Simulation summary

| compound | space group | system | method | remark | migration energy Em [eV] |
|---|---|---|---|---|---|
| yttrium monosilicide (YSi) | Cmcm | single Si self-diffusion hop by the vacancy mechanism, jump distance 2.5 Å, fractional displacement (0, -0.15, -0.5) | GGA-PBEsol | not checked against measurements; not relaxed in its magnetic state | 0.81 |